First-principles data

Task: estimate the HSE06 result for ordered Hf0.5Zr0.5Mg5 in C2/m, no. 12.
Answer: calculated band gap 0.00 eV

Task: estimate the PBE0 result for Au1 Cl2 Li1 in I-42d, no. 122.
Answer: calculated band gap 3.25 eV

Q: What does PBEsol give for Ir1 Rh2 V1 in Ama2, no. 40?
A: The calculated band gap is 0.00 eV.

Q: What does r2SCAN+rVV10 give for SnPbTi2O6 in I4mm?
A: The calculated band gap is 1.38 eV.

Q: What does PBEsol give for Sr2CuAl in R3m?
A: The calculated band gap is 0.00 eV.

Task: estimate the HSE06+D3(BJ) result for IBr in P21/c (on the lattice of ICl).
Answer: calculated band gap 2.51 eV

Task: estimate the HSE06 result for Ba1 Y1 in P-6m2, no. 187.
Answer: calculated band gap 0.00 eV

Task: estimate the HISS result for Sr2Cd4AlInSi2 in C2 (at 0.5 GPa).
Answer: calculated band gap 0.00 eV

Task: estimate the AM05 result for Ge1 Pt5 in C2/m, no. 12.
Answer: calculated band gap 0.00 eV

Task: estimate the LDA result for In1 Ru1 Zn1 Zr1 in F-43m, no. 216 (on the lattice of ZrCoZnIn).
Answer: calculated band gap 0.00 eV

Q: What does B3LYP give for Cu2O in Pn-3m (+3% uniaxial strain along [110])?
A: The calculated band gap is 2.47 eV.
In the lab, unstrained Cu2O (Pn-3m) shows a band gap of 2.2 eV (direct).

Task: estimate the HSE12 result for Ge1 Hf1 Se8 Si2 in Cmm2, no. 35.
Answer: calculated band gap 0.00 eV

Q: What does PBEsol give for Ag3 Bi1 S4 in I-42m, no. 121?
A: The calculated band gap is 0.00 eV.

Q: What does HSE06 give for Ga4P3Sb in P3m1?
A: The calculated band gap is 0.32 eV.

Task: estimate the r2SCAN+rVV10 result for Ti3Se4Te2 in P3m1 (on the lattice of Hf3Se4Te2).
Answer: calculated band gap 0.00 eV

Q: What does PBEsol give for Al2 Cs2 P2 S1 in C2/m, no. 12 (-1% biaxial strain in the (001) plane)?
A: The calculated band gap is 1.72 eV.

Task: estimate the HSE12 result for ordered Cs0.5Rb0.5NaS in P4mm, no. 99.
Answer: calculated band gap 3.69 eV

Task: estimate the HSE06 result for Sc2GeSe in R-3m (+1.12% shear strain between [0001] and [1-100]).
Answer: calculated band gap 0.00 eV

Task: estimate the LDA result for As2 Ga2 In1 P1 in Cm, no. 8.
Answer: calculated band gap 0.00 eV

Task: estimate the BLYP result for ordered SrSe0.5Te0.5 in P4/nmm, no. 129.
Answer: calculated band gap 1.92 eV

Q: What does AM05 give for CsCl-type TiRe?
A: The calculated band gap is 0.00 eV.

Q: What does HSE06 give for Ge2 Mn1 Se4 in R-3m, no. 166 (at 2 GPa)?
A: The calculated band gap is 0.00 eV.

Task: estimate the MN12-L result for BeCu2Cl4 in I-42m (at 8 GPa).
Answer: calculated band gap 2.66 eV

Task: estimate the HSE06 result for Os1 Te1 Ti1 in F-43m, no. 216.
Answer: calculated band gap 1.25 eV